Formula; Symmetry; Case; Functional; Result
Ge5Si3; No. 6; ε_biax = +3.6% in the (001) plane, all other strains zero; r2SCAN; "average distance from each atom to its closest neighbor 2.439 angstrom; shortest bond length from Si to its first coordination sphere 2.416 angstrom; longest Si bond length in the first coordination shell 2.499 angstrom"
Ga3Al3P4Bi2; Pmm2; on the lattice of Ga3Al3P4Sb2; r2SCAN; "average distance from each atom to its closest neighbor 2.403 angstrom; average distance from the Bi site to its 4 nearest neighbors 2.663 angstrom"
TaVMoRu; No. 99; ε_biax = +1.5% in the (100) plane, all other strains zero; r2SCAN; "average distance from each atom to its closest neighbor 2.688 angstrom; shortest bond length from V to its first coordination sphere 2.649 angstrom; longest V bond length in the first coordination shell 2.726 angstrom"
Ca4OS3; Pmn21; +1.2% shear strain between [100] and [010]; HSE06; "average distance from each atom to its closest neighbor 2.436 angstrom; shortest bond length from O to its first coordination sphere 2.270 angstrom; longest O bond length in the first coordination shell 2.337 angstrom"
CaCdSe2; No. 166; lattice fixed to that of CaMgSe2; r2SCAN; "average distance from each atom to its closest neighbor 2.832 angstrom; average distance from the Cd site to its 6 nearest neighbors 2.812 angstrom"
BaPbTe2; R-3m; on the lattice of BaCaTe2; r2SCAN; "average distance from each atom to its closest neighbor 3.325 angstrom; average distance from the Pb site to its 6 nearest neighbors 3.285 angstrom"
GaAlSe2; No. 187; lattice fixed to that of GaAlTe2; HSE06+D3; "average distance from each atom to its closest neighbor 2.535 angstrom; average distance from the Se site to its 3 nearest neighbors 2.557 angstrom"
InTaO4; No. 65; +2% [100] uniaxial strain, lateral dimensions fixed; r2SCAN; "average distance from each atom to its closest neighbor 2.024 angstrom; shortest bond length from Ta to its first coordination sphere 1.983 angstrom; longest Ta bond length in the first coordination shell 2.023 angstrom"